Calculations on hydroxylated anatase TiO2 (001) slab, 4.7 terminal OH per nm², 4.7 OH per nm² replaced by F (1.28 nm^2 surface supercell) with r2SCAN+rVV10 yield a broken back-bond count per simulation cell of 0.0.